Formula & Space group & Theory & Remark & Result \\
\hline
USe2O7 & P-1 & r2SCAN+rVV10 shifted to the HSE06 gap & - & refractive index at long wavelengths 1.84; electronic permittivity 3.39; refractive index at 589 nm 1.88; birefringence at long wavelengths 0.070; birefringence at 589 nm 0.078; Abbe number 31 \\
Gd3Y13O24 & P1 & r2SCAN shifted to the HSE06 gap & - & refractive index at long wavelengths 1.90; electronic permittivity 3.60; refractive index at 589 nm 1.93; birefringence at long wavelengths 0.000; birefringence at 589 nm 0.000; Abbe number 44 \\
CeCl3·7H2O & P-1 & r2SCAN+rVV10 shifted to the HSE06 gap & - & refractive index at long wavelengths 1.52; electronic permittivity 2.32; refractive index at 589 nm 1.53; birefringence at long wavelengths 0.030; birefringence at 589 nm 0.031; Abbe number 88 \\
OsBr5 & P-1 & r2SCAN+rVV10 shifted to the HSE06 gap & - & refractive index at long wavelengths 2.92; electronic permittivity 8.52; refractive index at 589 nm 2.88; birefringence at long wavelengths 0.321; birefringence at 589 nm 0.353; onset of direct absorption at 1 per μm 1.40 eV \\
Na3Pm3HfS8 & R-3m & r2SCAN+rVV10 shifted to the HSE06 gap & - & refractive index at long wavelengths 2.30; electronic permittivity 5.29; refractive index at 589 nm 2.44; birefringence at long wavelengths 0.177; birefringence at 589 nm 0.226; onset of direct absorption at 1 per μm 3.43 eV \\
CuTa2O6 & C2/m & r2SCAN shifted to the HSE06 gap & - & refractive index at long wavelengths 2.02; electronic permittivity 4.09; refractive index at 589 nm 2.06; birefringence at long wavelengths 0.152; birefringence at 589 nm 0.160; Abbe number 34 \\
Tb2GeTaN5 & Cmc21 & r2SCAN shifted to the HSE06 gap & - & refractive index at long wavelengths 2.85; electronic permittivity 8.09; refractive index at 589 nm 3.07; birefringence at long wavelengths 0.272; birefringence at 589 nm 0.237; onset of direct absorption at 1 per μm 1.58 eV \\
UO2Br2 & Pnma & r2SCAN shifted to the HSE06 gap + SOC & - & refractive index at long wavelengths 2.15; electronic permittivity 4.61; refractive index at 589 nm 2.49; birefringence at long wavelengths 0.356; birefringence at 589 nm 0.813; onset of direct absorption at 1 per μm 2.30 eV \\
Sn2ClF3 & P213 & r2SCAN shifted to the HSE06 gap & - & refractive index at long wavelengths 1.94; electronic permittivity 3.77; refractive index at 589 nm 2.01; Abbe number 19; onset of direct absorption at 1 per μm 4.57 eV; calculated onset above band gap 0.01 eV \\
CeAgCl5 & C2/c & r2SCAN+rVV10 shifted to the HSE06 gap & - & refractive index at long wavelengths 2.05; electronic permittivity 4.20; refractive index at 589 nm 2.39; birefringence at long wavelengths 0.192; birefringence at 589 nm 0.410; onset of direct absorption at 1 per μm 2.23 eV \\
Sm2O3 & Ia-3 & r2SCAN shifted to the HSE06 gap & 4f levels left out & refractive index at long wavelengths 1.93; electronic permittivity 3.73; refractive index at 589 nm 1.97; Abbe number 39; onset of direct absorption at 1 per μm 5.30 eV; calculated onset above band gap 0.04 eV \\
NaBe2AsH2 & P21/m & r2SCAN shifted to the HSE06 gap & - & refractive index at long wavelengths 2.21; electronic permittivity 4.89; refractive index at 589 nm 2.33; birefringence at long wavelengths 0.162; birefringence at 589 nm 0.203; Abbe number 15 \\
KCu(SO4)2 & C2/m & r2SCAN shifted to the HSE06 gap & - & refractive index at long wavelengths 2.07; electronic permittivity 4.30; refractive index at 589 nm 3.56; birefringence at long wavelengths 0.702; birefringence at 589 nm 3.006; onset of direct absorption at 1 per μm 1.94 eV \\
CsPb2BiBr8 & P2/m & r2SCAN shifted to the HSE06 gap + SOC & - & refractive index at long wavelengths 2.20; electronic permittivity 4.85; refractive index at 589 nm 2.48; birefringence at long wavelengths 0.149; birefringence at 589 nm 0.252; onset of direct absorption at 1 per μm 2.35 eV \\
Rb2CuBr2Cl2 & Cmce & r2SCAN+rVV10 shifted to the HSE06 gap & - & refractive index at long wavelengths 1.85; electronic permittivity 3.43; refractive index at 589 nm 2.00; birefringence at long wavelengths 0.015; birefringence at 589 nm 0.047; onset of direct absorption at 1 per μm 2.64 eV \\
C19H13ClN2O2 & P-1 & r2SCAN+rVV10 shifted to the HSE06 gap & - & refractive index at long wavelengths 1.84; electronic permittivity 3.40; refractive index at 589 nm 2.00; birefringence at long wavelengths 0.140; birefringence at 589 nm 0.206; onset of direct absorption at 1 per μm 2.12 eV \\
Cs5SbS4Br2 & Amm2 & r2SCAN+rVV10 shifted to the HSE06 gap & - & refractive index at long wavelengths 1.79; electronic permittivity 3.21; refractive index at 589 nm 1.84; birefringence at long wavelengths 0.021; birefringence at 589 nm 0.023; Abbe number 21 \\
Rb3AlSb2 & Ibam & r2SCAN+rVV10 shifted to the HSE06 gap & - & refractive index at long wavelengths 2.61; electronic permittivity 6.82; refractive index at 589 nm 3.10; birefringence at long wavelengths 0.131; birefringence at 589 nm 0.613; onset of direct absorption at 1 per μm 1.57 eV \\
CoVS3 & P21/m & r2SCAN+rVV10 shifted to the HSE06 gap & - & refractive index at long wavelengths 4.13; electronic permittivity 17.1; refractive index at 589 nm 4.43; birefringence at long wavelengths 0.789; birefringence at 589 nm 0.898; onset of direct absorption at 1 per μm 1.45 eV \\
KLiTl2Cl8 & I-4 & r2SCAN+rVV10 shifted to the HSE06 gap & - & refractive index at long wavelengths 1.87; electronic permittivity 3.49; refractive index at 589 nm 1.94; birefringence at long wavelengths 0.059; birefringence at 589 nm 0.067; Abbe number 15 \\
MgV2O4 & P1 & r2SCAN+U shifted to the HSE06 gap & - & refractive index at long wavelengths 2.07; electronic permittivity 4.28; refractive index at 589 nm 2.17; birefringence at long wavelengths 0.065; birefringence at 589 nm 0.102; onset of direct absorption at 1 per μm 2.73 eV \\
Sr4CaFe2O6S2 & P-4m2 & r2SCAN shifted to the HSE06 gap & - & refractive index at long wavelengths 2.03; electronic permittivity 4.12; refractive index at 589 nm 2.10; birefringence at long wavelengths 0.063; birefringence at 589 nm 0.091; Abbe number 19 \\
HoErGeBr2 & P3m1 & r2SCAN+rVV10 shifted to the HSE06 gap & - & refractive index at long wavelengths 3.37; electronic permittivity 11.4; refractive index at 589 nm 2.56; birefringence at long wavelengths 1.015; birefringence at 589 nm 0.625; onset of direct absorption at 1 per μm 0.92 eV \\
Rb5I4Br & Immm & r2SCAN shifted to the HSE06 gap + SOC & - & refractive index at long wavelengths 1.68; electronic permittivity 2.83; refractive index at 589 nm 1.72; birefringence at long wavelengths 0.002; birefringence at 589 nm 0.002; Abbe number 28 \\